First-principles data

DFT (PBEsol) run on Mo (Im-3m), V on Mo's site at the 1/2⟨111⟩ screw dislocation, Burgers vector 1/2⟨111⟩, line along ⟨111⟩, one defect per 8.1 Å of line finished: distance between V and its closest neighboring atom in the bulk = 2.69 angstrom, net charge on the vanadium atom from Löwdin population analysis, in the bulk = 0.31 e
DFT (PBEsol) run on hexagonal titanium (P63/mmc), Ti-site V at an ⟨a⟩ edge dislocation of the prismatic slip system, Burgers vector b = 1/3⟨11-20⟩, dislocation line ∥ [0001], glide plane (1-100), defect spacing along the line 9.2 Å finished: distance between V and its closest neighboring atom in the bulk = 2.8 angstrom, net charge on the vanadium atom from Löwdin population analysis, in the bulk = 0.13 e
DFT (PBEsol) run on cubic iridium (Fm-3m), substitutional V (Ir site) at the 1/2⟨110⟩ dislocation of edge character, 1/2⟨110⟩(111) slip system, dislocation line along ⟨112⟩, one defect every 9.4 Å along the dislocation finished: distance between V and its closest neighboring atom in the bulk = 2.68 angstrom, net charge on the vanadium atom from Löwdin population analysis, in the bulk = 0.29 e